Calculated properties

Compound  Space group  Case  Method  Remark  Activation barrier Ea for dissociating gaseous N2 on the surface, calculated with the RPBE functional [eV]  DFT-RPBE N2 dissociation barrier relative to the adsorbed molecule [eV]  RPBE transition-state energy for N2 dissociation [eV]
Ru2MoZrAs2  P21/m  (101) facet  RPBE  on (101), nearest to Ru  1.30  1.97  1.30